DFT results

Q: What does rev-vdW-DF2 give for the reaction CH2CO* → CH2C* + O* on Ni/Si-terminated NiSi(010) (axes b < a < c)?
A: The r(C···O) of the scissile bond in the transition structure is 1.86 Å, the imaginary frequency of the transition state (magnitude, rigid slab) is 310 cm-1, the transition-state net Bader charge of the adsorbate is -2.38 e and the ZPE correction to the forward barrier is -0.08 eV.

Task: estimate the rev-vdW-DF2 result for the reaction HCHO* → CH2* + O* on Al/Ru-terminated RuAl(110).
Answer: r(C···O) of the scissile bond in the transition structure 1.82 Å, imaginary frequency of the transition state (magnitude, rigid slab) 497 cm-1, transition-state net Bader charge of the adsorbate -1.36 e and ZPE correction to the forward barrier -0.08 eV

Task: estimate the rev-vdW-DF2 result for the reaction CH3OH* → CH3* + OH* on Ru(0001) precovered with 9.8 CO per nm² (1.02 nm² cell) (remark: the barrier may be too high, as the path starts above the reactants' lowest state).
Answer: r(C···O) of the scissile bond in the transition structure 2.33 Å, imaginary frequency of the transition state (magnitude, rigid slab) 402 cm-1, transition-state net Bader charge of the adsorbate -0.14 e and ZPE correction to the forward barrier -0.17 eV

Q: What does rev-vdW-DF2 give for the dissociation of adsorbed HCO into adsorbed CH and O on the Hf/N-terminated HfN(100) surface?
A: The r(C···O) of the scissile bond in the transition structure is 1.98 Å, the imaginary frequency of the transition state (magnitude, rigid slab) is 400 cm-1, the transition-state net Bader charge of the adsorbate is -1.00 e and the ZPE correction to the forward barrier is -0.02 eV.